{"compound": "Ti2TaMoS8", "space_group": "Imm2", "system": "neutral Ta-on-Ti antisite, 24-atom cell, from the pure elements", "method": "HSE06+D3(BJ)", "remark": "doubtful: it includes the strain energy of another functional's geometry", "defect formation energy [eV]": 0.76}
{"compound": "stannite MgCu2SnSe4", "system": "Mg_Cu^×, 32-atom cell, μi = μi(pure element)", "method": "SOGGA", "remark": "doubtful: it includes the strain energy of another functional's geometry", "defect formation energy [eV]": -1.27}
{"compound": "tetragonal La2Pt3NiSi4", "space_group": "P-4m2, tetragonal", "system": "Va_Pt^× (4-fold site), 30-atom cell, μi = μi(pure element)", "method": "PET-OMAD-S (machine-learned potential)", "defect formation energy [eV]": 2.57}
{"compound": "tetragonal CrCo5As", "space_group": "P4/mmm, tetragonal", "system": "Va_As^×, 28-atom cell, μi = μi(pure element)", "method": "DFT-PBEsol", "remark": "doubtful", "defect formation energy [eV]": 3.70}
{"compound": "monoclinic La4Te2SeS", "space_group": "P2/m, monoclinic", "system": "Va_La^× (next to 1 S, 2 Se and 3 Te), 32-atom cell, μi = μi(pure element)", "method": "DFT-PBEsol", "defect formation energy [eV]": 2.33}
{"compound": "cubic TaTi3C4", "space_group": "Pm-3m, cubic", "system": "Va_Ta^×, 32-atom cell, μi = μi(pure element)", "method": "DFT-PBEsol", "defect formation energy [eV]": 8.35}
{"compound": "YPt4GaAl2", "space_group": "R-3m", "system": "neutral Y vacancy, 32-atom cell, from the pure elements", "method": "r²SCAN+D3(BJ)-ATM", "remark": "doubtful: it includes the strain energy of another functional's geometry", "defect formation energy [eV]": 5.90}
{"compound": "tetragonal Ag12Zn3Ga", "space_group": "P4/mmm, tetragonal", "system": "Va_Ag^× (site 5 of 5), 32-atom cell, μi = μi(pure element)", "method": "r²SCAN-L", "remark": "doubtful: it includes the strain energy of another functional's geometry", "defect formation energy [eV]": 0.38}